Computed values

When Pd2B (space group Pnnm) (-1.2% biaxial strain parallel to (100)) is calculated with r2SCAN-L, the density of states within about 0.2 eV of the Fermi level is 0.280 states/eV per atom, the energy relative to the unstrained cell is 1.824 meV/atom and the mean in-plane stress, positive in tension is -1.851 GPa.